Calculated properties

alpha-quartz SiO2, Ir substituting for Si (Ir(Si)), charge +1 by DFT (r2SCAN) => average partial charge from Bader analysis of 2 oxygen atoms 1.8 Å away from the defect center -1.08 e, average partial charge from Bader analysis of 2 oxygen atoms 1.9 Å away from the defect center -1.08 e, average partial charge from Bader analysis of 2 silicon atoms 3.1 Å away from the defect center 3.21 e, net Bader charge of one oxygen atom located 3.1 Å from the centre of the defect -1.61 e, average partial charge from Bader analysis of 2 silicon atoms 3.2 Å away from the defect center 3.22 e, net Bader charge of one oxygen atom located 3.3 Å from the centre of the defect -1.61 e
a-Si3N4 with 4.3 NH2/nm² and 4.3 NH/nm², etch step (*N)3SiF + HF(g) + NH3(g) → (*N)2SiF2 + *NH + NH3(g) (HF breaking the Si-N back bond, with NH3 as the proton's relay), at the Si that starts bonded to F at 1.61, N at 1.74, N at 1.74 and N at 1.75 Å, whose 1.74 Å bond breaks, 1.16 nm² cell by HSE06-D3(BJ)//r2SCAN+rVV10 (remark: one patch of a glass that a learned potential made; one site of one small amorphous model; the surface is metastable, as it has a lower form) => computed E_gap (thin slab, incl. surface states, before reaction) 4.51 eV, slab HOMO energy vs. vacuum before the reaction step -5.37 eV, vacuum-referenced lowest unoccupied eigenvalue of the slab prior to the step -0.86 eV
the reaction Al(CH3)F* → AlF* + CH3* on Mo(110) by r2SCAN+rVV10//rev-vdW-DF2 (remark: the same calculation in rev-vdW-DF2 missed its lab check; no saddle, as the path falls straight to the products; the top lies below the separated reactants or products) => barrier along the proposed path, relative to the adsorbed reactant -0.05 eV
(110)-oriented silicon in which every top surface atom carries one H atom, etch step (*Si)(*SiH)2SiH + NH3(g) → (*Si)(*SiH)SiH(NH2) + *SiH2 (NH3 breaking the Si-Si chain bond), 1.25 nm² cell by transition-state theory on RPBE//r2SCAN+rVV10 (remark: r2SCAN+rVV10 missed its lab check on barriers) => base-10 logarithm of the reaction rate in s⁻¹ per unoccupied site, starting from the gaseous reactant at 1 Torr and 25 °C -33.9, base-10 logarithm of the reaction rate in s⁻¹ per unoccupied site, starting from the gaseous reactant at 1 Torr and 250 °C -18.3, base-10 logarithm of the reaction rate in s⁻¹ per unoccupied site, starting from the gaseous reactant at 1 Torr and 600 °C -9.8
dissociation of adsorbed CH3CHC into adsorbed CH2CHC and H on Ru(10-15) by RPBE//rev-vdW-DF2 (remark: not checked against measurements) => energy change of the surface reaction, each species adsorbed on its own -0.48 eV
the reaction Ti(NH2)Cl4* + H* → Ti(NH2)Cl3* + HCl* on N/Ti-terminated TiN(100) by harmonic transition-state theory on rev-vdW-DF2 (remark: this method missed its lab check on barriers; only an estimate, as no saddle converged; a reactant or product has no intact minimum) => log10 of the forward reaction rate per site in s⁻¹ at unit coverages and 200 °C -3.0, log10 of the forward reaction rate per site in s⁻¹ at unit coverages and 300 °C -0.1, log10 of the forward reaction rate per site in s⁻¹ at unit coverages and 400 °C 2.0
GaN, Sb substituting for N (Sb(N)), net spin 1 μB at charge +1 and 0 μB at charge 0 by DD-r2SCAN (remark: from an extrapolated curve; such barriers missed their lab check, and real ones can be far lower) => classical activation energy for hole capture at charge 0, from the CC diagram 0.30 eV
single Na atom on free-standing graphene with a three-atom vacancy, where it lands, in a periodic sheet of 69 atoms by r2SCAN+rVV10 => adatom-side work function 4.16 eV
the gas-phase reaction Ca(OiPr)2 → Ca(OiPr) + OiPr by a collision-limit estimate on CCSD(T)//PBE0-D3(BJ) (remark: not checked against measurements) => log10(k∞,max/s⁻¹) at 200 °C -27.4, log10(k∞,max/s⁻¹) at 300 °C -19.4, log10(k∞,max/s⁻¹) at 400 °C -13.8
amorphous InGaZnO4 (cooled at 3 K/ps), In atom (neighbours O at 2.10, 2.11, 2.16, 2.19 and 2.25 Å; nearest metal Zn at 3.18 Å; 3.46 Å from the defect) at an O vacancy (charge +1; the missing O was bonded to 3 Ga; nearest metals Ga at 1.9 Å, Ga at 1.9 Å, Ga at 2.2 Å, Ga at 2.9 Å and Zn at 3.4 Å) by DFT (r2SCAN) (remark: not checked against measurements; a learned potential made the glass; this method's Ga and In couplings were 30 to 70% too small in two measured radicals; the isotropic part lacks core polarization; this form is never the stable one in HSE06) => isotropic ¹¹⁵In HFCC -25.4 MHz, weakest principal hyperfine coupling to the indium-115 nucleus -24.8 MHz, ¹¹⁵In HFCC (intermediate-magnitude principal component) -25.1 MHz, principal value of A(¹¹⁵In) with the largest magnitude -26.2 MHz
solid FeRu2(CO)12, molecular crystal, space group Aea2, 4 formula units per primitive cell by rev-vdW-DF2 (remark: this method missed its lab check on differences between like compounds; this functional's sublimation energies depend on the pseudopotentials) => electronic energy change on sublimation (no vibrational terms) 105.5 kJ mol⁻¹, ΔH_sub(298 K) estimated as ΔE_static − 2RT 100.6 kJ mol⁻¹, intermolecular cohesive energy (molecules fixed in their crystal conformation) 110.7 kJ mol⁻¹, molecular relaxation energy (gas-phase minimum minus isolated molecule at its crystal geometry) -5.2 kJ mol⁻¹
amorphous Ga-Zn oxide (Ga:Zn = 5:1), Ga atom (neighbours O at 1.85, 1.92, 1.94, 2.01 and 2.02 Å; nearest metal Ga at 3.01 Å; 4.06 Å from the defect) at an O vacancy (charge +1; the missing O was bonded to 3 Ga; nearest metals Ga at 1.5 Å, Ga at 1.9 Å, Ga at 2.2 Å, Ga at 3.2 Å and Ga at 3.6 Å) by HSE06 on r2SCAN geometries (remark: not checked against measurements; a learned potential made the glass; this method's Ga and In couplings were 30 to 70% too small in two measured radicals; the isotropic part lacks core polarization; this form is never the stable one in HSE06) => ⁶⁹Ga isotropic hyperfine coupling constant 26.5 MHz, smallest-magnitude principal value of the ⁶⁹Ga hyperfine tensor 24.1 MHz, intermediate-magnitude principal component of the gallium-69 hyperfine interaction 24.5 MHz, principal ⁶⁹Ga HFCC (largest in magnitude) 30.8 MHz
4H-SiC (P63mc), Co substituting for Si (Co(Si)), 4H polytype, charge -1, spin 2, on the hexagonal site of Si, about Cs symmetry, nucleus: Si with 4 C at 1.84 to 1.90 Å, 3.08 Å from the atom with the most spin by r2SCAN on HSE06 geometries (remark: the ground state is unsure) => net unpaired spin inside the atomic Voronoi polyhedron 0.018 electrons
fluorinated (111) face of bixbyite-structured Y2O3 carrying 3.1 bridging fluorine atoms per square nanometer, surface F atom (bonded to 3 Y; 0.2 Å below the surface's top heavy atom; one of 3 alike) by PBEsol ΔSCF on r2SCAN+rVV10 geometries (remark: its lab check passed, but had no case like this) => EB(F 1s) (E_vac = 0, calibrated to one experimental line) 690.00 eV
antipolar orthorhombic (Pbca) HfO2 co-doped with 3.12 cat.% In and 3.12 cat.% Nb, stress-free, one quasi-random Hf30InNbO64 cell by r2SCAN+rVV10 => average Bader charge per In atom 2.04 e, average Bader charge per Hf atom 2.73 e, average Bader charge per Nb atom 2.88 e, average Bader charge per O atom -1.36 e
gaseous RuFCl3⁻, quartet, anion of: trichlorofluororuthenium by ωB97X-D3(BJ) => largest Cl–Ru–F bond angle 180 deg
rutile TiO2, (111) film strained 25% of the way to the lattice of RhO2, space group C2/m by r2SCAN+rVV10 (remark: not checked against measurements; its symmetry isn't settled) => normalized projection of the VBM onto O atoms 0.97, normalized projection of the CBM onto Ti atoms 0.97
OH-terminated m-HfO2(001) (7.6 bridging OH nm⁻²), N atom (in C6H18HfN3; bonded to 2 C and Hf, and to Hf of the surface) of the adsorbed product of the step O-H* + Hf(NMe2)4 → O-Hf(NMe2)3* + HNMe2, coverage 0.95 per nm² by HSE06 ΔSCF on r2SCAN+rVV10 geometries (remark: its lab check passed, but had no case like this; the product may have lower forms) => N 1s binding energy (referenced to the vacuum level of the adsorbate-free surface, calibrated to one measured line) 403.07 eV
gaseous SiHClBr2, name: dibromochlorosilane by ωB97M-V//ωB97X-D3(BJ) => ΔE for cation relaxation from the neutral equilibrium structure -0.59 eV
the reaction AlCl2I* → AlClI* + Cl* on Al/Ir-terminated IrAl(110) by harmonic transition-state theory on optB88-vdW//rev-vdW-DF2 (remark: the same calculation in rev-vdW-DF2 missed its lab check on barriers; the saddle has no imaginary mode on a rigid slab; the saddle is mainly another motion than the bond's breaking) => log10 of the rate constant of the forward reaction in s⁻¹ at 200 °C 7.7, log10 of the rate constant of the forward reaction in s⁻¹ at 300 °C 8.5, log10 of the rate constant of the forward reaction in s⁻¹ at 400 °C 9.1, log10 of the backward rate constant in site⁻¹ s⁻¹ at 300 °C and unit coverages 11.4, log₁₀ of the surface reaction probability per collision from the gas phase at 300 °C 0.0
the aqueous conversion of [Ta(O2)2(OH)2(H2O)]⁻ (distorted pentagonal bipyramidal, singlet, ligand bound by 4 O) to [Ta(O2)2(OH)2]⁻ (trigonal prismatic, singlet, ligand bound by 4 O), balanced by liquid water; ligand, in any protonation state: peroxide by r2SCAN-D4/SMD//B3LYP-D4 with no outer waters (remark: not checked against measurements) => ΔG°(25 °C) 8.3 kJ mol⁻¹
β-ZrF4 (100) surface, ligand transfer F* + Hhfac → hfac* + HF, which hands hfac to a top Zr atom (originally bonded to 6 F), 1.54 nm² cell by RPBE//r2SCAN+rVV10 (remark: not checked against measurements) => adsorption energy before reaction (negative if bound) 0.41 eV, overall reaction energy, separated reactants to separated products 0.62 eV, ΔE from separated reactants to adsorbed products, prior to desorption 0.74 eV, energy to desorb the gaseous product -0.12 eV
Ca3Rh8B6 (Fmmm), r2SCAN structure, axes a < b < c by r2SCAN+SOC => areal ballistic conductance for transport normal to the (001) plane 0.340 ×10¹⁵ S/m², areal ballistic conductance for transport normal to the (100) plane 0.360 ×10¹⁵ S/m², areal ballistic conductance for transport normal to the (010) plane 0.296 ×10¹⁵ S/m², areal ballistic conductance for transport normal to the (110) plane 0.346 ×10¹⁵ S/m², areal ballistic conductance for transport normal to the (101) plane 0.367 ×10¹⁵ S/m², areal ballistic conductance for transport normal to the (011) plane 0.332 ×10¹⁵ S/m²
interstitial O2 molecule in amorphous In-Ga-Zn oxide (In:Ga:Zn = 1:2:1), charge -1, as a superoxide ion, with O bonded to In at 2.36 Å, and O bonded to In at 2.27 Å by DFT (r2SCAN) (remark: a learned potential made the glass) => O–O bond length 1.325 angstrom, highest harmonic wavenumber of the defect with the host atoms frozen 1170 cm^-1, avg. Bader charge per atom of that O -0.39 e
gas-phase elimination of atomic fluorine from SiH2F2⁺ yielding SiH2F⁺ by ωB97M-V//ωB97X-D3(BJ) (remark: not checked against measurements) => dissociation energy at 0 K 2.73 eV
NaCl-type ScBi, r2SCAN structure by hybrid DFT (HSE06) (remark: without dispersion, so weakly bound layers or chains may lie too far apart) => Fermi velocity averaged over the Fermi surface 7.59 ×10⁵ m/s
decomposition of surface-bound cyclo[CH(SiCl)CHCHCHCH] to surface cyclopentadienyl and surface SiCl on TaSi2(10-12) terminated by Si by RPBE//rev-vdW-DF2 => forward activation barrier from the adsorbed reactant 0.61 eV
clean GaN(10-10), neutral Ca atom on Ga's site, 1.32 nm² cell by HSE06-D3(BJ)//r2SCAN+rVV10 (remark: r2SCAN+rVV10 missed its lab check) => segregation energy from the sixth atomic layer to the second atomic layer, negative if favourable -0.50 eV, segregation energy from the sixth atomic layer to the third atomic layer, negative if favourable -0.66 eV, segregation energy from layer 6 to layer 4, negative if favorable -0.59 eV
the gas-phase dissociation In(CH2SiMe3)Cl2 → InCl2 + CH2SiMe3 by PBE0-D3(BJ)//ωB97X-D3(BJ) (remark: not checked against measurements) => BDE(0 K) 2.66 eV
hexagonal Ti (P63/mmc), in shear on (0001) along [2-1-10], other stresses relaxed by DFT (r2SCAN) (remark: in r2SCAN the structure is unstable, or nearly so, even before it's strained; sensitive to the electronic smearing) => Cauchy shear stress τ under 21% shear deformation 6.04 GPa
F atom elimination from ZrF(OH)2 upon gas-phase electron capture to leave the Zr(OH)2⁻ anion by PBE0-D3(BJ)//ωB97X-D3(BJ) (remark: not checked against measurements) => reaction threshold energy from thermochemistry at 0 K 6.37 eV
cubic Al (Fm-3m), N–vacancy complex, N next to 4 Al by DFT (r2SCAN) (remark: rough, from a coarse k-mesh) => trace of the relaxation volume tensor 7.3 Å3